Computed values

InAs (F-43m) with Zn on 3.7% of the In sites (6.6×10²⁰ cm⁻³) (periodic array of neutral dopants, at the undoped r2SCAN+rVV10 lattice, no spin-orbit coupling) was studied in DFT-r2SCAN (remark: not checked against measurements), where its VBM position above EF in the charged, jellium-compensated undoped cell with the same hole count equals 0.203 eV.

Within TASK on r2SCAN geometries, InP (F-43m) with Mg on 3.12% of the In sites (6.1×10²⁰ cm⁻³) (periodic array of neutral dopants, at the undoped r2SCAN+rVV10 lattice, no spin-orbit coupling) (remark: not checked against measurements) is found to have an energy difference between the valence band edge and the Fermi level (Ev − EF) of 0.175 eV and a Fermi level position below the conduction band minimum of 2.038 eV.

Si (Fd-3m) with B on 3.12% of the Si sites (1.5×10²¹ cm⁻³) (periodic array of neutral dopants, at the undoped r2SCAN lattice, no spin-orbit coupling) was studied in LAK on r2SCAN geometries (remark: not checked against measurements), where its VBM position above EF in the charged, jellium-compensated undoped cell with the same hole count equals 0.390 eV.

Within LAK on r2SCAN geometries, heavily doped Si (Fd-3m) with B substituting for 0.463% of the host atoms (2.3×10²⁰ cm⁻³) (periodic array of neutral dopants, at the undoped r2SCAN lattice, no spin-orbit coupling) (remark: not checked against measurements) is found to have an energy difference between the valence band edge and the Fermi level (Ev − EF) of 0.115 eV and a Fermi level position below the conduction band minimum of 1.242 eV.

Within DFT-r2SCAN, Al-doped SiGe (F-43m, 7.3×10²⁰ cm⁻³, 3.12% of Si sites substituted) (ordered alloy, periodic array of neutral dopants, at the undoped r2SCAN lattice, no spin-orbit coupling) (remark: not checked against measurements) is found to have an energy difference between the valence band edge and the Fermi level (Ev − EF) of 0.283 eV and a Fermi level position below the conduction band minimum of 1.010 eV.

Within DFT-r2SCAN, bulk SiGe (F-43m) in which Ga substitutes for 6.25% of the Si (N_Ga = 1.5×10²¹ cm⁻³) (ordered alloy, periodic array of neutral dopants, at the undoped r2SCAN lattice, no spin-orbit coupling) (remark: not checked against measurements) is found to have a Fermi level depth below the valence band maximum (undoped host, rigid-band approximation, same hole concentration) of 0.451 eV and a Fermi-level density of states N(EF) for the same number of holes in rigid host bands of 5.5e+21 per eV per cm³.

Within TASK on r2SCAN geometries, the Fd-3m silicon host with aluminum impurities at 3.12% occupancy of the Si site (1.5×10²¹ cm⁻³) (periodic array of neutral dopants, at the undoped r2SCAN lattice, no spin-orbit coupling) (remark: not checked against measurements) is found to have a VBM position above EF in the charged, jellium-compensated undoped cell with the same hole count of 0.444 eV.

Within DFT-r2SCAN, heavily doped Ge (Fd-3m) with Ga substituting for 0.463% of the host atoms (2.0×10²⁰ cm⁻³) (periodic array of neutral dopants, at the undoped r2SCAN lattice, no spin-orbit coupling, conduction band edge taken at L) (remark: not checked against measurements) is found to have a Fermi level depth below the valence band maximum (undoped host, rigid-band approximation, same hole concentration) of 0.153 eV and a Fermi-level density of states N(EF) for the same number of holes in rigid host bands of 2.1e+21 per eV per cm³.

Si (Fd-3m) with Al on 1.56% of the Si sites (7.7×10²⁰ cm⁻³) (periodic array of neutral dopants, at the undoped r2SCAN lattice, no spin-orbit coupling) was studied in TASK on r2SCAN geometries (remark: not checked against measurements), where its Fermi level depth below the valence band maximum (undoped host, rigid-band approximation, same hole concentration) equals 0.290 eV and its Fermi-level density of states N(EF) for the same number of holes in rigid host bands equals 4.2e+21 per eV per cm³.

Within LAK on r2SCAN geometries, P-4m2 Si3Ge with 3.8×10²⁰ B atoms/cm³ occupying 3.12% of the Ge positions (ordered alloy, periodic array of neutral dopants, at the undoped r2SCAN lattice, no spin-orbit coupling) (remark: not checked against measurements) is found to have a Fermi level depth below the valence band maximum (undoped host, rigid-band approximation, same hole concentration) of 0.182 eV and a Fermi-level density of states N(EF) for the same number of holes in rigid host bands of 3.4e+21 per eV per cm³.

2H-WS2 (P63/mmc) with a substitutional Nb_W density of 3.7×10²⁰ cm⁻³ (2% of the W sublattice) (bulk layered crystal, periodic array of neutral dopants, at the undoped r2SCAN+rVV10 lattice, no spin-orbit coupling) was studied in LAK on r2SCAN+rVV10 geometries (remark: not checked against measurements), where its VBM position above EF in the charged, jellium-compensated undoped cell with the same hole count equals 0.277 eV.

Zn-doped GaN (P63mc, 2.08% of Ga sites substituted, 9.2×10²⁰ cm⁻³) (periodic array of neutral dopants, at the undoped r2SCAN lattice, no spin-orbit coupling) was studied in TASK on r2SCAN geometries (remark: not checked against measurements), where its energy difference between the valence band edge and the Fermi level (Ev − EF) equals 0.106 eV and its Fermi level position below the conduction band minimum equals 3.025 eV.

Within LAK on r2SCAN geometries, the P63mc phase of GaN incorporating 2.7×10²¹ Zn atoms per cm³ in place of 6.25% of its Ga atoms (periodic array of neutral dopants, at the undoped r2SCAN lattice, no spin-orbit coupling) (remark: not checked against measurements) is found to have a VBM position above EF in the charged, jellium-compensated undoped cell with the same hole count of 0.264 eV.

Si-doped GaAs (F-43m, 8.1×10²⁰ cm⁻³, 3.7% of As sites substituted) (periodic array of neutral dopants, at the undoped r2SCAN lattice, no spin-orbit coupling) was studied in DFT-r2SCAN (remark: not checked against measurements), where its energy difference between the valence band edge and the Fermi level (Ev − EF) equals 0.249 eV and its Fermi level position below the conduction band minimum equals 1.139 eV.

Within DFT-r2SCAN, Si (Fd-3m) with Ga on 1.56% of the Si sites (7.7×10²⁰ cm⁻³) (periodic array of neutral dopants, at the undoped r2SCAN lattice, no spin-orbit coupling) (remark: not checked against measurements) is found to have a Fermi level depth below the valence band maximum (undoped host, rigid-band approximation, same hole concentration) of 0.257 eV and a Fermi-level density of states N(EF) for the same number of holes in rigid host bands of 4.7e+21 per eV per cm³.

Within LAK on r2SCAN geometries, P-4m2 Si3Ge with 2.5×10²⁰ Al atoms/cm³ occupying 0.694% of the Si positions (ordered alloy, periodic array of neutral dopants, site beside 2 Si and 2 Ge, at the undoped r2SCAN lattice, site symmetry mm2, no spin-orbit coupling) (remark: not checked against measurements; another form is close in energy, and other methods may prefer it) is found to have a Fermi level depth below the valence band maximum (undoped host, rigid-band approximation, same hole concentration) of 0.143 eV and a Fermi-level density of states N(EF) for the same number of holes in rigid host bands of 2.9e+21 per eV per cm³.